First-principles data

crystal; space group; system; method; near-Fermi-level density of states (DOS, window half-width ≈ 0.4 eV) [states/eV per atom]
AsNbPTa; #44; 1/1 superlattice; PBE+SOC; 0.221